Calculated properties

At the PBE+D3(BJ) level, a L12 Ag<sub>3</sub>Mg(1 1 1) slab (7.2 Å thick layer) (remark: doubtful: the k-mesh, or the interpolation on it, may be too coarse) shows a work function of 4.2 eV.

According to r²SCAN, a Sc<sub>2</sub>Ni<sub>2</sub>Sn(1 0 0) slab (space group P4/mbm) (7.0 Å thick layer) has a DOS near E<sub>F</sub> (about ±0.2 eV) of 0.637 states/eV per atom.

At the HSEsol level, an ordered Cs<sub>0.5</sub>Na<sub>0.5</sub>F(11-20) slab (space group R-3m) (3.8 Å thick layer) shows an IP of 7.2 eV.

According to HSE, Sb substituting for Te (site 2 of 2) in Mg2Hg2SeTe3 (space group Pmm2) (8.33% Sb) has a theoretical largest eigenvalue gap in the neighborhood of the Fermi level of 0.618 eV.